DFT results

At the TASK level, C on Si's site near the interface of SiO2 on the polar faces of 4H-SiC (model 3) (3.2 Å into the 4H-SiC from interface 1, the Si face, (0001), of 4H-SiC against SiO2, at a site bonded to 4 C) (remark: one site in one model; the same calculation in HSE06 missed its lab check) shows an effective Hubbard correlation energy U of the defect at charge 0 of 2.58 eV. At the HISS level, interstitial oxygen near the interface between amorphous SiO2 and amorphous InGaZnO4 in model 2 (6.3 Å into the amorphous InGaZnO4 from interface 2, bonded to 1 Ga + 1 In + 1 Zn at charge +2, bonded to 1 Ga + 1 In + 1 Zn at charge -2) (remark: one site in one model; the defect moves or rebonds away from this site; not converged with the cell's size; its depth differs with its charge; the same calculation in HSE06 missed its lab check) shows an effective Hubbard correlation energy U of the defect at charge -1 of -1.02 eV.